Simulation summary

We ran r2SCAN+rVV10 on r2SCAN geometries on an extra Cu atom in borosilicate glass with four B to 15 Si (charge 0, mean over cells' lowest sites) (remark: not checked against measurements; the glass is a bond-switching model) and found that its insertion energy relative to bulk Cu is 3.50 eV and its solution energy relative to a free Cu atom is -0.63 eV.
We ran r2SCAN on an O atom (neighbours Ga at 1.92 Å (which has 4 O), Ga at 1.96 Å (3 O), Zn at 1.97 Å (4 O), Zn at 2.07 Å (4 O); 3.31 Å from the defect) at an O vacancy (charge +1; the missing O was bonded to 2 Ga and 1 Zn; nearest metals Ga at 1.9 Å, Zn at 1.9 Å, Ga at 2.5 Å, Zn at 3.0 Å and Ga at 3.4 Å) in a-GaZnO (Ga:Zn = 1:1) (remark: not checked against measurements; a learned potential made the glass; this form is never the stable one in HSE06) and found that its ¹⁷O Fermi contact term is -55.4 MHz, its principal value of A(¹⁷O) with the smallest magnitude is -44.7 MHz, its principal ¹⁷O HFCC (middle in magnitude) is -44.9 MHz and its largest-magnitude ¹⁷O A-tensor principal component is -76.6 MHz.
We ran r2SCAN+rVV10 with PBEsol's Born charges and ε∞ on rutile-phase TiO2 containing 2 Al in place of Ti and 1 vacant O site per 8 formula units ((101) film commensurately strained to a MoO2 substrate, minimum-energy configuration among those examined, P1, ideal rutile crystal axes, single domain, 0 K, all strains held constant) (remark: this method missed its lab check; the cell is polar, so this may be a frozen ferroelectric's response; undoped rutile TiO2 comes out much too soft) and found that its smallest eigenvalue of the static dielectric tensor is 17.2, its intermediate principal static dielectric constant is 45.2 and its static dielectric constant κ along the highest-permittivity principal axis is 119.
When isolated Ca atom on a suspended pristine 1H-WS2 monolayer (relaxed adsorption geometry) is calculated with r2SCAN+rVV10 (remark: the spin state depends on the k-mesh), the Hirshfeld moment on Ca is 0.65 μ_B and the total magnetic moment is 2 μ_B.
When the reaction of the SiO2 model cluster Si(OSiH3)F2-OSiH3 with HF2⁻ and NH4⁺ in water that breaks the Si–O bond (3 extra explicit H2O, [preassociated etchant] = 1 M, associative mechanism) is calculated with LC-ωPBE-D3(BJ)/SMD//B3LYP-D4 (remark: this method missed its lab check), the complexation free energy at 25 °C (reactant complex minus separated reactants) is 25.2 kJ/mol, the activation free energy from the separated reactants to the first transition state (Si–F bond formation) at 25 °C is 29.4 kJ/mol, the Gibbs energy change from the separated reactants to the first intermediate (adduct) at 25 °C is 11.5 kJ/mol, the Gibbs free energy change from the free reactants to the second transition state (formation of the Si–F bond and 3 hydrogen transfers) at 25 °C is 36.9 kJ/mol, the free energy of intermediate 2 (an adduct) with respect to the isolated reactants at 25 °C is 3.7 kJ/mol and the ΔG‡ for Si-O bond cleavage via TS3 measured from the separated reactants at 25 °C is 22.5 kJ/mol.
We ran r2SCAN+rVV10//rev-vdW-DF2 on the reaction (EtCp)* → cyclo[C(CHCH3)CHCHCHCH]* + H* on Si-terminated NiSi2(111) (remark: the same calculation in rev-vdW-DF2 missed its lab check) and found that its activation energy from the adsorbed reactant is 0.72 eV.
When an isolated pair of neutral Ne and Kr atoms (lowest electronic state found) is calculated with scalar-relativistic r2SCAN, the HOMO eigenvalue at an interatomic distance of 0.15 Å is -4.19 eV, the HOMO eigenvalue at an interatomic distance of 0.2 Å is -4.07 eV, the HOMO eigenvalue at an interatomic distance of 0.25 Å is -4.07 eV, the HOMO eigenvalue at an interatomic distance of 0.3 Å is -3.24 eV, the HOMO eigenvalue at an interatomic distance of 0.35 Å is -3.94 eV and the HOMO eigenvalue at an interatomic distance of 0.4 Å is -4.22 eV.
When the antiphase boundary on (112) in RuTi [Pm-3m] (with a shift of 1/2[11-1]) is calculated with r2SCAN (remark: this method missed its lab check), the fault energy per unit area is 1468 mJ/m².